Simulation summary

| crystal | system | functional | remark | ⁶⁷Zn C_Q [MHz] | quadrupole asymmetry parameter η |
|---|---|---|---|---|---|
| amorphous InGaZnO4 (cooled at 3 K/ps) | Zn atom (bonded to 5 O; 2.92 Å from the defect) at an O vacancy holding one H (charge -1; as H on metal; the missing O was bonded to 2 In, 1 Ga and 1 Zn; nearest metals In at 1.3 Å, In at 2.1 Å, Ga at 2.3 Å, Zn at 2.7 Å and Ga at 3.4 Å) | r²SCAN | such values missed their lab check; a learned potential made the glass; metals trap two of the electrons, and in HSE06 such forms are almost never as stable as charge +1 | -26.2 | 0.57 |